{"formula": "the gas-phase ligand exchange Rh(EtCp)(cod) + AlCl3 → Rh(cod)Cl + Al(EtCp)Cl2", "case": "cod: 1,5-cyclooctadiene", "xc": "ωB97M-V//ωB97X-D3(BJ)", "remark": "not checked against measurements", "transition-state enthalpy at 298 K (relative to the separated reactants, singlet path, step 1 of 2) [kJ/mol]": -9.7}